Calculated properties

[hybrid DFT (HSE06)] c-In₂O₃, F interstitial, global-minimum configuration found for each charge state (remark: the same atoms are lower as another defect; the supercell may bias an open shell's anisotropy; not checked against measurements): ΔE_form at ε_vol = -1.5% (hydrostatic), q = +1, EF at VBM = 159 meV, ΔE_form at ε_vol = +1.5% (hydrostatic), q = +1, EF at VBM = -154 meV, change in defect formation energy at -2% biaxial strain in the (001) plane, most favorable orientation, charge state +1, Fermi level at the VBM = 95 meV, change in defect formation energy at +2% biaxial strain in the (001) plane, most favorable orientation, charge state +1, Fermi level at the VBM = -326 meV, ΔE_form (-1% strain, uniaxial stress ∥ [110], q = +1, EF at VBM, most stable orientation) = -3 meV, ΔE_form (+1% strain, uniaxial stress ∥ [110], q = +1, EF at VBM, most stable orientation) = -74 meV
[RPBE//r²SCAN+rVV10] a-InGaZnO₄ surface, OH coverage 6.9 nm⁻², reaction O-SnMe3* + H2O → O-SnMe2(OH)* + CH4 (co-reactant's ligand exchange; following O-H* + SnMe4 → O-SnMe3* + CH4; the grafted Sn is bonded to one O of the surface), 1.16 nm² surface cell (remark: not checked against measurements; one patch of a glass that a learned potential made): precursor-state adsorption energy before reaction (negative = bound) = 0.13 eV, reaction energy ΔE, separated reactants → separated products = -0.88 eV, energy of the adsorbed products relative to the separated reactants, before desorption = -0.77 eV, energy needed to release the adsorbed product into the gas phase = -0.10 eV
[scalar-relativistic LDA] an isolated pair of neutral I and Cs atoms, lowest electronic state found, head-on collision, by centre-of-mass energy (remark: not checked against measurements): closest-approach distance at 1 eV = 2.315 Å, closest-approach distance at 3 eV = 2.217 Å, closest-approach distance at 10 eV = 2.003 Å, closest-approach distance at 30 eV = 1.708 Å, closest-approach distance at 100 eV = 1.344 Å, closest-approach distance at 300 eV = 1.034 Å
[LAK on r²SCAN geometries] amorphous ternary oxide containing indium and zinc in a mole ratio of 1 to 5, O atom (of a hydroxyl; neighbours Zn at 1.96 Å (which has 4 O), Zn at 2.03 Å (4 O), In at 2.46 Å (4 O); H at 0.976 Å; 0.98 Å from the defect) at interstitial H (charge -1; as a hydroxyl; nearest metals Zn at 2.3 Å, Zn at 2.4 Å, Zn at 2.4 Å, Zn at 2.5 Å and In at 2.8 Å) (remark: such values missed their lab check; a learned potential made the glass; it may ionize in a larger cell; metals trap two of the electrons, and in HSE06 such forms are almost never as stable as charge +1): ¹⁷O NMR quadrupolar coupling parameter C_Q = -5.85 MHz, asymmetry parameter η of the electric field gradient tensor = 0.67
[one-shot HSE06 on r²SCAN+rVV10 orbitals and geometries] freestanding (100)-oriented ZrO₂ thin film 2 cation layers thick, cut from the ferroelectric orthorhombic Pca2_1 phase, polar direction c, at the film's own equilibrium in-plane lattice, areas of the bulk-truncated cell, no surface passivation (remark: not checked against measurements; the film left that phase as it relaxed, and what it became depends on the search): slab energy in excess of the bulk crystal divided by the total area of both surfaces = 0.632 J m-2, ΔE vs. bulk monoclinic (P21/c) = 569.6 meV per cation
[r²SCAN+rVV10] Si(100)-(2×1):H,OH (one OH and one H per dimer, every OH on the same side of the row) after substituting F for 1.7 OH per nm², 1.18 nm² surface cell: initial-state mean Bader charge of the surface silicon atoms that go on to bond 1 added F = 0.78 e, mean atoms-in-molecules (AIM) Bader charge after the modification for surface Si having 1 added F in its coordination shell = 0.79 e, initial mean bond distance to back-bonded Si neighbours, intact bonds, for surface Si that takes up 1 added F = 2.378 Å, post-modification average Si–Si back-bond distance (unbroken bonds) at surface Si sites with 1 added F = 2.375 Å
[rev-vdW-DF2//r²SCAN+rVV10] initially bare anatase TiO2(101), after replacing 3.4 O per nm² by S, reaction O(surface) + H2S(g) → S(surface) + H2O(g), 1.16 nm² surface cell (remark: not checked against measurements): cumulative average reaction energy up to this coverage, starting from zero = 0.23 eV, average ΔE of reaction over the coverage range from 2.6 per nm² to the present coverage = 0.27 eV
[PBEsol on HSE06 geometries] quartz-type GeO₂, F replacing O, charge 0, spin 1/2, about C1 symmetry, nucleus: O with 2 Ge at 1.73 to 1.76 Å, 3.42 Å from the atom with the most spin (remark: this charge is never the stable one): isotropic ¹⁷O HFCC = -21.2 MHz, ¹⁷O dipolar hyperfine coupling T (A∥ = a_iso + 2T) = -0.67 MHz, CQ(¹⁷O) = -7.45 MHz, atomic spin population (Voronoi partitioning) = 0.014 electrons